First-principles data

SevenNet-0 (machine-learned potential) predicts that Zr2Pt2GePb in R3m has a bulk modulus B of 121 GPa.
GGA-PBEsol gives InScF4 in C2/c a bulk modulus B of 23 GPa.
PET-OMAD-S (machine-learned potential) gives AlInZr2C in P4/mmm a bulk modulus B of 131 GPa.
MACE-MPA-0 (machine-learned potential) predicts that B2NP in Pmn2_1 has a bulk modulus B of 175 GPa.
HSE predicts that CaAlInO4 in P21/m has a bulk modulus B of 125 GPa.
PET-OMat-S (machine-learned potential) gives GaNiTa in F-43m a bulk modulus B of 162 GPa.
GGA-PBEsol predicts that Sr4SbBiO in I4mm has a bulk modulus B of 40 GPa.
HSE03+SOC gives Ti2WIn in P4/mmm a bulk modulus B of 147 GPa.
rigid-ion Morse (force field) gives Ti2GeO6 in P-31m a bulk modulus B of 239 GPa.
GGA-PBEsol predicts that PtRh2Mo3 in P-6m2 has a bulk modulus B of 293 GPa.
GGA-PBEsol gives Mg2AuAg in P4/mmm a bulk modulus B of 83 GPa.
HSE predicts that Pd2Zr3Hf in P4mm has a bulk modulus B of 132 GPa.